DFT results

ωB97M-V//r2SCAN+rVV10 run on Ta(NMe2)5 adsorbed on fluorinated monoclinic HfO2(001), with 7.6 bridging F per nm², coverage 0.95 × 10¹⁴ cm⁻², molecular state (remark: not checked against measurements; one of several forms of this termination; the surface is metastable, as it has a lower form) finished: E_ads (negative for stable adsorption) = -1.55 eV
dielectric-dependent r2SCAN hybrid on r2SCAN geometries run on germanium (No. 227), interstitial copper atom at a pure-edge Lomer dislocation, Burgers vector 1/2⟨110⟩, line along ⟨110⟩, glide plane (001), core structure: 5/7 ring, one defect per 16.1 Å of line (remark: the same calculation in r2SCAN missed its lab check in Si; an electronic state is unsure; the crystal between the cell's cores is strongly sheared) finished: defect–dislocation interaction energy at defect charge q = +1, with attraction counted as positive = 0.41 eV
ωB97M-V//ωB97X-D3(BJ) run on F atom elimination from NbFCl₂ upon gas-phase electron capture to leave the NbCl₂⁻ anion (remark: not checked against measurements; a ground state's spin is unsure) finished: Eth (thermochemical, 0 K) = 4.40 eV
r2SCAN meta-GGA run on a-InGaZnO₄, Zn atom (bonded to 5 O; to 4 O without the defect; 2.16 Å from the defect) at interstitial H (charge -1; as a hydroxyl; nearest metals Zn at 2.2 Å, Ga at 2.4 Å, Ga at 2.6 Å, In at 2.7 Å and Ga at 3.1 Å) (remark: not checked against measurements; a learned potential made the glass; the structure isn't a minimum in HSE06; metals trap two of the electrons, and in HSE06 such forms are almost never as stable as charge +1; includes a lasting rearrangement of the glass; without the cell's charged background, about 0.2 eV higher per unit of positive charge; with the core hole its sign may differ) finished: initial-state Zn 1s core-level binding energy shift relative to the Zn average in the defect-free film = 0.23 eV, Zn 1s BE shift (initial state only, same atom, defective minus pristine) = -0.13 eV